Simulation summary

PBEsol run on monoclinic Nb3TaS8 (P2/m), (001) in-plane biaxial strain of -0.75% finished: density of electronic states g(E) within roughly 0.4 eV on either side of the Fermi level = 0.550 states/eV per atom, energy relative to the unstrained structure = 1.218 meV atom⁻¹, average of the two in-plane principal stresses (tension taken as positive) = -1.324 GPa
r2SCAN run on rhombohedral WLi8O6 (R-3), (0001) in-plane biaxial strain of +3%, no out-of-plane cell relaxation (remark: doubtful) finished: density of electronic states g(E) within roughly 0.4 eV on either side of the Fermi level = 0.446 states/eV per atom
r2SCAN run on Nb2TiVS8 (Cm), +3% biaxial strain in the (001) plane finished: density of electronic states g(E) within roughly 0.4 eV on either side of the Fermi level = 0.373 states/eV per atom, spin polarization near the Fermi level = 40.35 %, highest spin moment of any atom = 1.688 μ_B
optB88-vdW run on Ti2Si4C5 (R-3m) finished: density of electronic states g(E) within roughly 0.4 eV on either side of the Fermi level = 0.239 states/eV per atom
SCAN run on Hf4ZrNbN6 (P3m1), +3% biaxial strain in the (0001) plane finished: density of electronic states g(E) within roughly 0.4 eV on either side of the Fermi level = 0.314 states/eV per atom
LDA run on orthorhombic NiCo4Si10 (Immm), (001) in-plane biaxial strain of +0.8% finished: density of electronic states g(E) within roughly 0.4 eV on either side of the Fermi level = 0.302 states/eV per atom
MS2 run on monoclinic Ge3Si5C4 (Pm) finished: density of electronic states g(E) within roughly 0.4 eV on either side of the Fermi level = 0.159 states/eV per atom
PBE run on trigonal Al10MoW (P312), (0001) in-plane biaxial strain of +2%, no out-of-plane cell relaxation finished: density of electronic states g(E) within roughly 0.4 eV on either side of the Fermi level = 0.199 states/eV per atom, energy relative to the unstrained structure = 10.53 meV atom⁻¹, average of the two in-plane principal stresses (tension taken as positive) = 5.332 GPa